First-principles data

Task: estimate the r²SCAN result for FeO$_4$Sb (space group Cmmm).
Answer: average volume per atom 11 Å³/atom

Q: What does PBEsol give for SnHg4Se2Te3 (space group Cm)?
A: The average volume per atom is 29 Å³/atom.

Q: What does mTASK give for InLuOSe$_2$ (space group P4/nmm)?
A: The calculated lowest direct band-gap energy E$_{dir}$ is 1.584 eV.

Q: What does HSE06 give for the Ir-Pt compound IrPt$_3$ (space group Pmmm)?
A: The calculated electronic band gap is 0.0 eV.

Task: estimate the PBEsol result for the Pt-Tl compound Pt$_5$Tl (space group Cmmm) (remark: without LO-TO splitting).
Answer: highest-frequency Γ mode without LO–TO splitting 173 cm-1

Task: estimate the PET-OMAD-S (machine-learned potential) result for the Ta-Mo compound TaMo$_7$ (space group Cmmm) (remark: without LO-TO splitting).
Answer: highest-frequency Γ mode without LO–TO splitting 253 cm-1

Task: estimate the EAM (force field) result for the W-Ti-Cu-Al compound W$_2$TiCuAl$_8$ (space group P312) (remark: doubtful: it relaxed to a cell whose proportions differ from the given one's by over 8%).
Answer: shear modulus (VRH average) 28.39 GPa, Young's modulus (Voigt–Reuss–Hill average) 76.47 GPa, C11 148.0 GPa, C12 82.32 GPa, C13 47.24 GPa and C33 115.5 GPa

Task: estimate the HSE06 result for HfO$_4$Si (space group P$\bar{4}$2$_1$m).
Answer: calculated electronic band gap 4.8 eV
As measured, HfO4Si (amorphous) has a band gap of 6.0 eV.

Task: estimate the PBEsol result for ordered Hf$_{0.25}$Zr$_{0.5}$Ti$_{0.25}$O$_2$ (space group Cmm2).
Answer: average volume per atom 12 Å³/atom

Task: estimate the SevenNet-0 (machine-learned potential) result for BeZn$_2$CdS$_4$ (beryllium zinc cadmium sulfide) (space group P$\bar{4}$2m).
Answer: shear modulus (VRH average) 29.85 GPa, Young's modulus (Voigt–Reuss–Hill average) 78.60 GPa, maximum phonon frequency at Γ (simulation cell) 481.0 cm-1, alloy formation enthalpy from the P$\bar{4}$3m parent compounds BeCd$_3$S$_4$ and BeZn$_3$S$_4$ 16.77 meV per atom, Poisson's ratio (Voigt–Reuss–Hill average) 0.317 and longitudinal wave velocity of the polycrystalline aggregate 5.300 km s⁻¹

Task: estimate the HSE06 result for Cd$_3$S$_2$Se (space group Immm) (remark: without LO-TO splitting).
Answer: highest-frequency Γ mode without LO–TO splitting 239 cm-1

Q: What does PBEsol give for the Li-Nb-Os-Pb compound LiNbOsPb (space group F$\bar{4}$3m)?
A: The direction-averaged hole mass m$_h$ (harmonic mean) is 0.481 mₑ, the shear modulus (VRH average) is 58.32 GPa, the Young's modulus (Voigt–Reuss–Hill average) is 156.7 GPa, the C11 is 221.7 GPa and the C12 is 139.9 GPa.

Q: What does DD-RSH-CAM give for Se$_2$Si (space group I$\bar{4}$2d)?
A: The calculated electronic band gap is 3.7 eV.
In experiments on Se2Si (phase not stated), the band gap is 2.4 eV.

Task: estimate the r²SCAN result for ordered CaSi$_{0.5}$Ge$_{0.5}$O$_3$ (space group Fm$\bar{3}$m).
Answer: maximum phonon frequency at Γ (simulation cell) 918.6 cm-1

Task: estimate the SG4 result for the Pd-Cu-Zn compound Pd$_2$CuZn (space group P$\bar{1}$).
Answer: average volume per atom 14 Å³/atom

Q: What does GFN1-xTB (tight binding) give for OS$_8$W$_3$ (space group Cmmm) (P = 8 GPa) (remark: without LO-TO splitting)?
A: The highest-frequency Γ mode without LO–TO splitting is 713 cm-1.